Q: What does G0W0@r2SCAN give for cubic Cs2NaSbCl6?
A: The one-shot GW band gap adopted for the impact-ionization rate calculation is 5.16 eV, the hole energy at the onset of rapid impact ionization from G₀W₀ is 8.5 eV and the hot-electron lifetime 15 eV above the conduction band edge (G0W0) is 1.47 fs.